DFT results

A surface Al atom (bonded to 3 O, and to O of the adsorbate; 0.1 Å below the adsorbate-free surface's top heavy atom) beside reacted acetic acid (split into C2H3O2 (on Al) and H (on O)) on pristine surface of amorphous Al2O3 (coverage 0.90 per nm²) was studied in PBEsol ΔSCF on r2SCAN+rVV10 geometries (remark: one small patch, and a learned potential made the glass; its calibration, in a metal, may not carry over; other products may be lower), where its Al 2p3/2 BE (vs. E_vac of the adsorbate-free surface, one-point calibration to experiment) equals 79.64 eV.

Within PBEsol ΔSCF on r2SCAN+rVV10 geometries, a surface Al atom (bonded to 5 Al, and to O and C of the adsorbate; 0.4 Å above the adsorbate-free surface's top heavy atom) beside reacted Mo(CO)6 (split into C6MoO5 (on Al) and O (on Al)) on pristine Al(111) (coverage 0.91 per nm²) (remark: its lab check passed, but had no case like this; other products may be lower) is found to have a BE(Al 2p3/2) relative to the Fermi edge with single-line experimental calibration of 72.88 eV and an Al 2p3/2 binding energy shift relative to the substrate peak of 0.24 eV.

A surface Al atom (bonded to 3 N, and to F of the adsorbate; 0.1 Å below the adsorbate-free surface's top heavy atom) beside intact adsorbed hexafluorobutadiene on pristine AlN (10-10) facet (coverage 1.08 per nm²) was studied in PBEsol ΔSCF on r2SCAN+rVV10 geometries (remark: its lab check passed, but had no case like this; its calibration, in a metal, may not carry over; at best metastable, as a reacted form is lower), where its Al 2p3/2 BE (vs. E_vac of the adsorbate-free surface, one-point calibration to experiment) equals 78.20 eV.